First-principles data

Ge(P) (site 2 of 4) in Al3AsB2P4 (space group R3m, No. 160) (sublattice concentration 1/16) was studied in DFT (PBEsol) (remark: doubtful: the moment doesn't fit the electron count, so bands are partly filled on this k-mesh), where its net spin magnetisation per cell equals 0.555 μ_B and its maximum local spin moment equals 0.032 μ_B.
Within r2SCAN meta-GGA, neutral Hg(i) in Cl6Cs2GeHg (space group Amm2, No. 38) (simulation box of 30 atoms) is found to have a N(E) within ~0.4 eV of E_F of 0.047 states/eV per atom.
Within r2SCAN+D3(BJ), BaSnF4 (space group P4/nmm) is found to have a calculated bandgap energy of 3.91 eV.
Within HSE06@PBE, a (010)-oriented Si2Sn surface (space group Imm2, No. 44) (film thickness: 6.1 Å, termination: H) is found to have a calculated bandgap energy of 1.71 eV.
Within DFT (PBEsol), SrCaGaTaO6 (space group I-4) (remark: doubtful: the cell and its end members may not have kept one structure) is found to have a ΔE_mix vs. I4/m Sr2GaTaO6 and I4/m Ca2GaTaO6 of 4.674 meV/atom.
Within r2SCAN meta-GGA, Mg2Sn2As3 (space group R3m) is found to have a N(E) within ~0.4 eV of E_F of 0.321 states/eV per atom.
Within r2SCAN meta-GGA, In2Ga4P3As3 (space group P1) is found to have a Hill-averaged shear modulus G_H of 43.86 GPa, an aggregate Young's modulus Y (VRH) of 109.7 GPa, a Poisson's ratio ν_H in the Hill approximation of 0.250, a H_V (empirical estimate) of 6.623 GPa, a polycrystalline longitudinal elastic wave velocity v_l of 5.168 km s⁻¹ and a S-wave velocity of the polycrystalline material of 2.983 km s⁻¹.
W substituting for Mo in Li2ZrMoO6 (space group R3) (1 in 4) was studied in PBE0@PBE, where its calculated largest spacing between adjacent energy levels near the Fermi level equals 5.707 eV and its calculated electronic gap between occupied and empty levels equals 5.707 eV.